Simulation summary

Formula & Space group & Case & observed & Method & Result \\
\hline
FePdPt₂O₆ & Cmmm & for T = 300 K & - & r²SCAN+U & lattice thermal conductivity (a) 29 W/(m K); lattice thermal conductivity (b) 22 W/(m K); lattice thermal conductivity (c) 46 W/(m K) \\
K₂Zr(BO₃)₂ & R3̄m & hole transport & - & r²SCAN + spin-orbit coupling & highest power factor over relaxation time (300 K) 9.4 ×10¹⁰ W/(m K² s); highest power factor over relaxation time (600 K) 18 ×10¹⁰ W/(m K² s); highest power factor over relaxation time (900 K) 27 ×10¹⁰ W/(m K² s) \\
BaPr₂CoS₅ & I4/mcm & for T = 600 K & - & DFT (r2SCAN) & frequency below which heat is carried in 100 nm grains (50%) 46 cm-1; frequency below which heat is carried in 100 nm grains (90%) 152 cm-1 \\
MgMnTi2O6 & R3 & - & - & r²SCAN+U and HSE06 & highest polar longitudinal frequency 791 cm-1 \\
andalusite (Al₂SiO₅) & - & for T = 600 K & - & DFT (r2SCAN) & median free path (heat carriers) 21 nm; median speed (heat carriers) 5.0 km/s; median lifetime (heat carriers) 3.5 ps \\
Ac4O2S3F2 & P-3m1 & - & - & DFT (r2SCAN) & highest phonon frequency 505 cm-1; highest longitudinal phonon frequency at gamma 505 cm-1; mean phonon frequency 200 cm-1; Debye temperature of the mean phonon frequency 384 K; widest phonon gap 0 cm-1; zero point energy 37.2 meV/atom \\
Nb₂FeB₂ & P4/mbm & - & - & DFT-PBEsol & resistivity at 300 K (a) 36 μΩ cm; resistivity at 300 K (c) 38 μΩ cm \\
Ba4In2Se2S5 & P4/mbm & at 300 K & - & r²SCAN+rVV10 & frequency below which heat is carried (50%) 34 cm-1; frequency below which heat is carried (90%) 88 cm-1 \\
cubic BaZrO₃ & Pm3̄m & conduction-band electrons & - & r²SCAN + spin-orbit coupling & Seebeck coefficient at 900 K (doping 1e+18 per cm³) -697 μV/K; Seebeck coefficient at 900 K (doping 1e+19 per cm³) -499 μV/K; Seebeck coefficient at 900 K (doping 1e+20 per cm³) -305 μV/K; Seebeck coefficient at 900 K (doping 1e+21 per cm³) -136 μV/K \\
Rb₂Si₂O₅ & C2/c & - & - & DFT (r2SCAN) & percent change of axes for 1 percent of volume (a) 0.21; percent change of axes for 1 percent of volume (b) 0.44; percent change of axes for 1 percent of volume (c) 0.35 \\
GaSbO4 & Cmmm & - & GaSbO4 (tetragonal, P42/mnm): density = 6.57 g/cm³ (powder, from lattice parameters, X-ray density) & DFT (r2SCAN) & energy above hull 0.0 meV/atom; cohesive energy 4.59 eV/atom; density 6.56 g/cm³; formation energy with spin-orbit coupling -1.787 eV/atom \\
In₂MoSbO₈ & Cmmm & - & - & r²SCAN+U & nearest neighbours (Mo–O) 1.89 Å; nearest neighbours (Sb–O) 1.95 Å; nearest neighbours (In–O) 2.11 Å \\